DFT results

GGA-PBEsol predicts that intermetallic V2Co3Cu [Amm2] has a formation energy of -0.06 eV per atom.
DFT-LDA predicts that K3Cl2Br [P-3m1] has an electron effective mass of 0.39 electron masses.
rev-vdW-DF2 predicts that scandium thiophosphate [P-1] has a calculated band gap of 1.58 eV.
r2SCAN meta-GGA gives intermetallic FeMnPtAu5 [Pmm2] a density of states within about 0.2 eV of the Fermi level of 0.408 states/eV per atom, a spin polarisation near the Fermi level of -37.48 %, a shear modulus (Hill average) of 27.66 GPa, a Young's modulus (Hill average) of 78.26 GPa, a largest spin moment on one atom of 4.275 μB and a Poisson's ratio (Hill average) of 0.415.
HSE06+D3(BJ) predicts that C4H6N4O3Se2 [P-1] (-2.4% biaxial strain in the (100) plane) has a calculated band gap of 4.27 eV.
r2SCAN meta-GGA predicts that Cu2In2Te3S [C2] (+1.6% uniaxial strain along [001]) has a volume of 27.9 Å³ per atom.
GGA-PBEsol gives AlB2As3 [P63mc] a volume of 16.5 Å³ per atom.
rev-vdW-DF2 predicts that OF2 [Pnma] (at 8 GPa) has a calculated band gap of 1.78 eV.
GGA-PBEsol gives the vanadium iridium nitride V3IrN [Pm-3m] a density of 10.27 g/cm³, a mean distance to the nearest neighbour of 2.096 Å, a lattice constant a of 3.872 Å and a mean distance from the Ir site to its 12 nearest neighbours of 2.738 Å.
vdW-DF-C09 predicts that intermetallic RuPt [P4/mmm] (+1.12% shear strain between [001] and [100]) (remark: without LO-TO splitting) has a highest zone-center phonon of 212 cm⁻¹.
HSE06+D3(BJ) gives Ga2B4N3As3 [Amm2] a calculated band gap of 0.97 eV.
GGA-PBEsol predicts that the bismuth vanadium selenide BiVSe4 [Pnna] has a volume of 23.4 Å³ per atom.